Calculated properties

crystal	case	theory	remark	result
nickel interstitial embedded in the layer of an unsupported 2H-MoTe2 monolayer	-	r2SCAN+rVV10	such values missed their lab check	ε(+/0) − E_v -0.15 eV; E_c − ε(+/0) 1.32 eV; vacuum-referenced (+1/0) charge transition level -5.22 eV; ε(0/−) − E_v 1.23 eV; E_c − ε(0/−) -0.06 eV; vacuum-referenced (0/-1) charge transition level -3.85 eV
wurtzite ZnO doped with 33.3% Sr on the cation sites	stress-free, one Zn32Sr16O48 SQS, most favourable unconstrained ferroelectric reversal path identified in a cell of 48 f.u.	HSE06 on r2SCAN+rVV10 geometries	-	computed band gap E_g (at the transition state) 3.0 eV
unsupported 6-cation-layer (011) slab cleaved from ferroelectric o-HfO2 (Pca21)	polarization along c, 1 F⁻ adsorbed on the positive surface and 1 O replaced by F on the negative surface per 37 Å² cell	r2SCAN+rVV10	not checked against measurements; the k-mesh can miss a band edge	ionization energy (IE) of the surface toward which the polarization points 8.21 eV; ionisation energy at the polarisation's negative face 6.25 eV; electron affinity E_vac − E_C on the side with positive bound polarization charge 3.89 eV; electron affinity (negative polarization face) 1.93 eV; computed band gap E_g (counting any surface states) 4.3 eV
SiMe2(NMe2)2 adsorbed on fluorinated wurtzite ZnO(10-10), with 11.9 F per nm²	molecular adsorption, coverage 0.75 nm⁻²	r2SCAN+rVV10	the surface is metastable, as it has a lower form; a bond of the surface opens	surface preparation energy (distortion to the adsorption geometry) 1.08 eV; molecular deformation energy on adsorption 0.50 eV; adsorbate-surface interaction energy relative to the deformed fragments -3.32 eV; nonlocal vdW term of the adsorption energy -0.54 eV